Simulation summary

1. In2AlAs3 in C2221: DFT-r2SCAN (remark: doubtful: it includes the strain energy of another functional's geometry) heat of formation -0.5 eV per atom
2. Mo2Rh4CoNi in Ima2: MACE-MPA-0 (machine-learned potential) heat of formation -0.2 eV per atom
3. Ru2PtAl3 in P4/mmm: DFT-HSE06 (remark: doubtful: it includes the strain energy of another functional's geometry) heat of formation -1.0 eV per atom
4. La3AuAl3Si2 in P-62m: mBEEF (remark: doubtful: it includes the strain energy of another functional's geometry) heat of formation -0.7 eV per atom
5. ordered Mg0.5Zn0.5Ge2O5 in C2: DFT-HSE06 heat of formation -1.9 eV per atom
6. Cs2PoAt6 in Fm-3m: PET-MAD-S 1.6 (machine-learned potential) heat of formation -1.1 eV per atom
7. ordered Rb2Zr0.5Ti0.5Sb2 in I222: DFT-PBEsol heat of formation -0.4 eV per atom
8. SrCuSeF in P4/nmm: DFT-r2SCAN heat of formation -2.3 eV per atom
9. CrGaS3 in Cmc21: vdW-DF2 heat of formation -0.8 eV per atom
10. Nb2Ru in I4/mmm: OFR2 (remark: doubtful: it includes the strain energy of another functional's geometry) heat of formation -0.2 eV per atom
11. BaIrPtS2O4 in C2: SevenNet-0 (machine-learned potential) heat of formation -0.9 eV per atom
12. Sr2Mg2GaSn in P21/m: DFT-r2SCAN heat of formation -0.5 eV per atom
13. InGa2P2Sb in Cm: PET-OMAD-S (machine-learned potential) heat of formation -0.2 eV per atom
14. GaB4As3PSb in P1: DFT-r2SCAN heat of formation -0.1 eV per atom
15. TiNiGe2 in P4/nmm: DFT-r2SCAN heat of formation -0.4 eV per atom
16. Ta2Pd in P4/nmm: DFT-PBEsol heat of formation -0.3 eV per atom